Calculated properties

Task: estimate the TASK result for tetragonal AgCd2BSe4 in No. 82.
Answer: CBM effective mass 0.15 mₑ

Q: What does r²SCAN give for orthorhombic Mg2CdS2Se in No. 36?
A: The CBM effective mass is 0.24 mₑ.

Task: estimate the GGA-PBEsol result for SrCaAl4Po8 in P422.
Answer: CBM effective mass 0.20 mₑ

Task: estimate the mBEEF result for an ultrathin sheet of monoclinic Hf3S2Se2Te2 in No. 5 (1 monolayer).
Answer: CBM effective mass 0.37 mₑ

Task: estimate the LDA result for cubic BNbO4 in No. 216 (remark: doubtful).
Answer: CBM effective mass 2.64 mₑ

Task: estimate the HSE result for monoclinic BaHfAs2O8 in No. 12.
Answer: CBM effective mass 0.48 mₑ

Q: What does r2SCAN+D3(BJ) give for a sheet of Bi2Te3 in R3m (2 layers)?
A: The CBM effective mass is 0.10 mₑ.

Task: estimate the N12 result for rhombohedral KIBr2 in No. 166.
Answer: CBM effective mass 0.72 mₑ

Q: What does OFR2 give for orthorhombic Mg2GeSiN4 in No. 31?
A: The CBM effective mass is 0.29 mₑ.

Task: estimate the HISS result for triclinic BaBi2F12 in No. 2.
Answer: CBM effective mass 0.97 mₑ

Task: estimate the r²SCAN result for K5AuO2Te in P4/mmm.
Answer: CBM effective mass 0.91 mₑ

Task: estimate the LAK result for orthorhombic Rb2Tl3AgO2S in No. 25 (remark: doubtful: the gap is so narrow that the bands may be inverted).
Answer: CBM effective mass 0.55 mₑ

Task: estimate the LDA result for rhombohedral Ag2TeI6 in No. 148 (remark: doubtful).
Answer: CBM effective mass 1.01 mₑ

Q: What does LDA give for monoclinic Ga2TeS in No. 12 (remark: doubtful)?
A: The CBM effective mass is 0.16 mₑ.

Task: estimate the mTASK result for orthorhombic Cs2PdS2 in No. 71 (remark: doubtful).
Answer: CBM effective mass 1.03 mₑ

Q: What does GGA-PBEsol give for orthorhombic Li3AgBi4Zr2O8Se4 in No. 21?
A: The CBM effective mass is 0.23 mₑ.